Computed values

Task: estimate the r2SCAN meta-GGA result for Ca2LaAu3 in Cmmm, no. 65.
Answer: theoretical Eg 0.00 eV

Task: estimate the r2SCAN meta-GGA result for La31V in P4/mmm, no. 123.
Answer: G 13 GPa and Young's modulus E 32 GPa

Task: estimate the the study of doping limits (r2SCAN+rVV10, against HSE06's band edges) result for Cu2HgSnTeSe3 in Cm.
Answer: n-type doping limit (E_CBM − EF) -0.241 eV and p-type Fermi-level pinning energy above the valence-band maximum -0.10 eV

Task: estimate the the study of adsorption in BEEF-vdW (on RPBE's structures) result for the (011) surface plane of HfZn4 in Imma, no. 74.
Answer: σ_BEEF-vdW(ΔE_ads(H)) 0.07 eV, σ_BEEF-vdW(ΔE_ads(N)) 0.34 eV and Bayesian error estimate (BEEF-vdW) for the difference in hydrogen and nitrogen adsorption energies 0.33 eV

Task: estimate the r2SCAN+rVV10 result for K4SnCl6 in R-3c, no. 167.
Answer: G 9 GPa and Young's modulus E 24 GPa

Q: What does r2SCAN+rVV10 give for Li2TcCl6 in R-3, no. 148?
A: The formation energy from the elements is -1.56 eV atom⁻¹.

Q: What does RPBE give for the (001) surface plane of orthorhombic distrontium germanide?
A: The energy of adsorption of OH (GGA-RPBE) is -1.48 eV.

Q: What does r2SCAN+rVV10 give for FeIr4 in I4/m, no. 87?
A: The formation energy from the elements is -0.07 eV atom⁻¹.